First-principles data

## tetragonal ordered TaW0.5Mo0.5 in P4/mmm
LDA results
DOS near EF (about ±0.2 eV): 0.679 states/eV per atom
Fermi-surface average of vF: 6.678 10⁵ m/s

## orthorhombic Ni5Ti in Cmmm, (010) facet, thickness t = 15.8 Å
MS-PBEl results
DOS near EF (about ±0.2 eV): 1.086 states/eV per atom

## IrO2 in P42/mnm, (100) surface, 6.7 Å film
PBEsol results
calculated Eg: 0.0 eV
expt.: bulk IrO2 (rutile, P42/mnm): band gap = 0 eV (metallic, no gap)

## AlMg2Zn2, film, in (100) orientation,, ca. 13 Å thick, in the ordered crystal's own setting
PBEsol+D3(BJ) results
E_vac − EF: 3.8 eV

## Zr2V3Ir in P63/mmc, (10-10) surface, 4.4 Å film
PBEsol+DMFT results
largest long-lived d-shell local moment in the paramagnetic state: 0.527 Bohr magnetons
highest instantaneous on-site magnetic moment of the d electrons: 1.977 Bohr magnetons
quasiparticle mass enhancement: 1.283

## trigonal Ge10SiSn in P3m1, neutral silicon vacancy, supercell size: 48 atoms, reference: pure elements
r2SCAN+rVV10 results
remark: doubtful: a label or description may not fit the structure that was computed
formation energy E_f: 2.2 eV

## monoclinic ordered InTe0.5S0.5 in Cm
HSE06+D3(BJ) results
calculated Eg: 0.9 eV

## orthorhombic Ni5V in Cmmm
MEAM (force field) results
remark: doubtful: it relaxed to a cell whose proportions differ from the given one's by over 8%
V/N: 12 Å³ per atom

## rhombohedral Co4CuNi in R3, rhodium substituting for cobalt (next to 6 Co, 3 Cu and 3 Ni), site fraction 1/16
r2SCAN results
energy of substitution: 0.0 eV

## calcium digermanide (CaGe2), film, in (11-20) orientation,, ca. 10 Å thick, outermost calcium exchanged for magnesium
PBEsol results
E_vac − EF: 4.3 eV

## A15 Mo3Pt in Pm-3n, titanium substituting for molybdenum, site fraction 1/24
HSE06 results
DOS near EF (about ±0.4 eV): 0.725 states/eV per atom

## RhPd5Au3 in Imm2
MACE-MPA-0 (machine-learned potential) results
G_Hill: 47.70 GPa
modulus of elasticity (Hill average): 129.5 GPa
highest zone-center phonon frequency of the computed cell: 163.3 cm-1
ΔE_mix vs. I4/mmm RhPd8 and I4/mmm RhAu8: -33.02 meV per atom
Poisson's ratio (Voigt–Reuss–Hill average): 0.358
longitudinal acoustic velocity (polycrystalline average): 3.925 km s⁻¹